Computed values

According to r²SCAN, MgZnO2 (I41/amd) (-2.4% uniaxial strain along [001], other dimensions held) has a strain energy per atom of 5.208 meV per atom and a uniaxial stress (tension positive) of -7.484 GPa. According to rigid-ion Morse (force field), Ruddlesden-Popper barium orthostannate (I4/mmm, No. 139) ((001) plane strained biaxially by +1.6%) has a strain energy per atom of 5.278 meV per atom and an average in-plane normal stress (+ tensile, − compressive) of 3.113 GPa. At the MACE-MPA-0 (machine-learned potential) level, Ti2CuAl3 (R-3m) (+2.25% biaxial strain in the (11-20) plane) shows a strain energy per atom of 11.64 meV per atom and an average in-plane normal stress (+ tensile, − compressive) of 5.152 GPa. According to PET-OMat-S (machine-learned potential), trigonal Al₃P₂As (P3m1, No. 156) ((0001) in-plane biaxial strain of +2.25%, no out-of-plane cell relaxation) has a strain energy per atom of 12.45 meV per atom and an average in-plane normal stress (+ tensile, − compressive) of 3.890 GPa. According to GGA-PBEsol, alpha-SnS (Pnma) (-3.6% biaxial strain in the (010) plane) (remark: doubtful: it relaxed to a cell whose proportions differ from the given one's by over 8%) has a strain energy per atom of 14.79 meV per atom and an average in-plane normal stress (+ tensile, − compressive) of -2.888 GPa. At the GGA-PBEsol level, rhombohedral Li₇TaO₆ (R3, No. 146) (uniaxial strain ε = +2.4% along [0001]) shows a strain energy per atom of 2.324 meV per atom and a uniaxial stress (tension positive) of 3.373 GPa. According to PET-OMAD-S (machine-learned potential), tetragonal Cu₃AsSe₄ (I4̄2m, No. 121) (uniaxial strain ε = -0.8% along [001]) has a strain energy per atom of 0.143 meV per atom and a uniaxial stress (tension positive) of -0.277 GPa. According to GGA-PBEsol, rhombohedral Sn₇Se₅Te₂ (R3̄m, No. 166) ([112̄0], [0001] shear strain component = +2.25%) has a strain energy per atom of 2.192 meV per atom and a shear stress σ_s of 1.132 GPa. According to OFR2, trigonal V₅Mo (P3̄m1, No. 164) ((0001) plane strained biaxially by +1.2%) (remark: doubtful) has a strain energy per atom of 1.936 meV per atom. At the GFN1-xTB (tight binding) level, rhombohedral In₄NP₃ (R3m, No. 160) ((0001) in-plane biaxial strain of +3%, no out-of-plane cell relaxation) shows a strain energy per atom of 19.41 meV per atom and an average in-plane normal stress (+ tensile, − compressive) of 3.969 GPa. According to PET-MAD-S 1.6 (machine-learned potential), Ca4Po3Te (Pm-3m) (+1.2% biaxial strain in the (001) plane) has a strain energy per atom of 2.731 meV per atom and an average in-plane normal stress (+ tensile, − compressive) of 1.034 GPa. At the vdW-DF2 level, rhombohedral Sc₂CF₂ (R3̄m, No. 166) ((0001) plane strained biaxially by +2.25%) shows a strain energy per atom of 11.50 meV per atom and an average in-plane normal stress (+ tensile, − compressive) of 5.716 GPa. At the DFT-LDA level, orthorhombic gallium tantalate (Cmmm, No. 65) (uniaxial [010] strain of +3%, laterally clamped) shows a strain energy per atom of 8.252 meV per atom and a uniaxial stress (tension positive) of 7.699 GPa. According to DFT-LDA, orthorhombic GeSi₂ (Imma, No. 74) (uniaxial strain ε = +0.5% along [010]) has a strain energy per atom of 0.226 meV per atom and a uniaxial stress (tension positive) of 0.759 GPa. At the r²SCAN level, Na2HgSiS4 (I-42m) (-4.5% uniaxial strain along [110], other dimensions held) shows a strain energy per atom of 12.25 meV per atom and a uniaxial stress (tension positive) of -3.643 GPa. According to PET-OMat-S (machine-learned potential), trigonal MgPb₂Se₃ (P3̄m1, No. 164) ((0001) plane strained biaxially by -1.2%) has a strain energy per atom of 1.755 meV per atom and an average in-plane normal stress (+ tensile, − compressive) of -0.914 GPa. According to GGA-PBEsol, tetragonal SiGe (P4̄m2, No. 115) (uniaxial [100] strain of +3%, laterally clamped) has a strain energy per atom of 9.362 meV per atom and a uniaxial stress (tension positive) of 4.568 GPa. At the MACE-MPA-0 (machine-learned potential) level, Ti2Pt2GeSi (R3m) (-1% biaxial strain in the (0001) plane) shows a strain energy per atom of 2.939 meV per atom and an average in-plane normal stress (+ tensile, − compressive) of -2.693 GPa. According to r²SCAN, antiperovskite Sr3SnO (Pm-3m) (-0.8% uniaxial strain along [001]) has a strain energy per atom of 0.457 meV per atom and a uniaxial stress (tension positive) of -0.658 GPa. At the SevenNet-0 (machine-learned potential) level, trigonal Ru₂NiAl₃ (P3̄m1, No. 164) ((0001) plane strained biaxially by +3%) shows a strain energy per atom of 20.27 meV per atom and an average in-plane normal stress (+ tensile, − compressive) of 8.173 GPa. At the GGA-PBEsol level, monoclinic Ag₂Ga₂S₃Te (C2, No. 5) ((001) plane strained biaxially by +1.5%) shows a strain energy per atom of 2.335 meV per atom and an average in-plane normal stress (+ tensile, − compressive) of 1.091 GPa. According to r²SCAN+D4, trigonal Ga₃AlPAs₃ (P3m1, No. 156) ((0001) in-plane biaxial strain of +2%, no out-of-plane cell relaxation) has a strain energy per atom of 10.46 meV per atom and an average in-plane normal stress (+ tensile, − compressive) of 3.655 GPa. According to PET-OMat-S (machine-learned potential), CaCu4In (F-43m) (-0.75% uniaxial strain along [001]) has a strain energy per atom of 0.213 meV per atom and a uniaxial stress (tension positive) of -0.591 GPa. According to GGA-PBEsol, trigonal TiSi₃C₄ (P3m1, No. 156) (uniaxial strain ε = +0.8% along [0001]) has a strain energy per atom of 0.901 meV per atom and a uniaxial stress (tension positive) of 3.362 GPa.